cubic CuAlSn (#216) by PET-OMat-S (machine-learned potential) => wavenumber of the lowest-lying optical phonon at the Brillouin zone centre (negative if imaginary) 170.8 cm^-1
rhombohedral Hf$_{2}$Cr$_{3}$Mn (#166) by r²SCAN+rVV10 (remark: doubtful: the reference from which the result counts may be unsound) => enthalpy of formation 0.04 eV atom⁻¹
Mg5ZnO6 (P-3m1), at 20 GPa by HSE06+BSE => binding energy of the first direct exciton 0.720 eV, BSE refractive index at 589 nm 1.810
Ir3Ga2Al (P4/mmm), +1.5% biaxial strain in the (001) plane, other dimensions held by r2SCAN (remark: doubtful: the average over energy may be far from the value at the Fermi level itself, and can even change the other way) => DOS near E$_{F}$ (about ±0.2 eV) 0.420 states/eV per atom